Calculated properties

Task: estimate the r²SCAN result for an interstitial Ni atom in monoclinic hafnia (P2₁/c) (net charge 0 e).
Answer: Bader charge on a single O atom at 1.9 Å from the defect centre, the lower of 2 distinct values there -1.33 e, Bader charge on a single O atom at 1.9 Å from the defect centre, the higher of 2 distinct values there -1.26 e, atoms-in-molecules (AIM) charge of one oxygen atom 2.0 Å from the defect's center -1.30 e, atoms-in-molecules (AIM) charge of one oxygen atom 2.3 Å from the defect's center -1.36 e, ⟨q_Bader⟩ over 2 Hf atoms at 2.6 Å from the defect centre 2.58 e and ⟨q_Bader⟩ over 3 Hf atoms at 2.7 Å from the defect centre 2.60 e

Q: What does r²SCAN on r²SCAN+rVV10 geometries give for a surface O atom (bonded to H and Al, and to Al of the adsorbate; level with the adsorbate-free surface's top heavy atom) beside intact adsorbed Al(NMe2)3 on amorphous Al2O3 with 7.2 OH per nm² (coverage 0.90 per nm²) (remark: one small patch, and a learned potential made the glass; the surface is metastable, as it has a lower form; at best metastable, as a reacted form is lower; a bond of the surface opens)?
A: The initial-state Bader charge of O (no core hole) is -1.51 e and the Bader charge of O with the core hole (hole charge included) is -0.92 e.

Task: estimate the r²SCAN on r²SCAN+rVV10 geometries result for a surface O atom (bonded to H and Si, and to Hf of the adsorbate; 0.1 Å below the adsorbate-free surface's top heavy atom) beside the adsorbed product of the step O-Hf(NEtMe)3* + H → O-Hf(NEtMe)2* + HNEtMe (earlier: Hf(NEtMe)4 binds at O-H and loses NEtMe as HNEtMe) on low-cristobalite SiO₂ (101) facet terminated by single silanols at 4.9/nm² (surface concentration Γ = 0.61 nm⁻²) (remark: the product may have lower forms; less sure, as electrons probably drifted into a level that the hole pulls down).
Answer: Bader charge of O with the core hole (hole charge included) -1.19 e

Q: What does r²SCAN give for Ru on Zr's site in monoclinic ZrO2 (P21/c) (charge -2)?
A: The atoms-in-molecules (AIM) charge of one oxygen atom 2.0 Å from the defect's center is -1.21 e, the Bader charge on a single O atom at 2.1 Å from the defect centre, the lower of 2 distinct values there is -1.29 e, the 2-atom average QTAIM charge for the higher-valued of 2 kinds of O site 2.1 Å from the defect centre is -1.22 e, the atoms-in-molecules (AIM) charge of one oxygen atom 2.2 Å from the defect's center is -1.32 e, the atoms-in-molecules (AIM) charge of one oxygen atom 2.3 Å from the defect's center is -1.30 e and the atoms-in-molecules (AIM) charge of one oxygen atom 2.9 Å from the defect's center is -1.31 e.